Crystal; Symmetry; System; Method; Remark; Result
Mg2Sc2Pd; I4/mmm; (110) surface, 9.2 Å film; SevenNet-l3i5 (machine-learned potential); -; E_surf 0.7 J/m^2
CsSnFBr2; P21/m; (010) surface, 8.7 Å film; hybrid DFT (HSE06); doubtful: the cells may differ in a second way, such as a distortion that only some of them made, so their differences needn't come from the stated change; theoretical energy gap 4.0 eV